Computed values

When a neutral interstitial hydrogen atom (H(i)) in Au3 Cu3 Sn2 in Amm2 (32-atom cell) is calculated with LDA, the density of states within about 0.4 eV of the Fermi level is 0.279 states/eV per atom.
We ran PW91 on substitutional chlorine on the sulfur site (Cl(S)) in heazlewoodite (Ni3S2) (under -3% of biaxial strain in the (0001) plane, 25% Cl) and found that its density of states within about 0.4 eV of the Fermi level is 0.649 states/eV per atom.
When a neutral carbon interstitial (C(i)) in C1 Si3 in P3m1 (36-atom cell) is calculated with r2SCAN, the density of states within about 0.4 eV of the Fermi level is 0.180 states/eV per atom.
We ran LDA on substitutional gallium on the aluminum site (Ga(Al)) in C15 YAl2 (1 in 16) (remark: doubtful) and found that its density of states within about 0.4 eV of the Fermi level is 0.512 states/eV per atom.
When a neutral molybdenum-on-zirconium antisite (Mo(Zr)) (site 2 of 3) in Mo2 N6 W1 Zr3 in P1 (36-atom cell) is calculated with PBEsol, the density of states within about 0.4 eV of the Fermi level is 0.307 states/eV per atom.
When NbW3Te8 in Pm is calculated with r2SCAN+D3(BJ), the density of states within about 0.4 eV of the Fermi level is 0.308 states/eV per atom.
When fluorite-type PtGa2 in Fm-3m is calculated with r2SCAN (remark: doubtful), the density of states within about 0.4 eV of the Fermi level is 0.316 states/eV per atom.
When a neutral niobium vacancy (V(Nb)) in Nb1 S4 W1 in P-6m2 (24-atom cell) is calculated with LDA, the density of states within about 0.4 eV of the Fermi level is 0.265 states/eV per atom.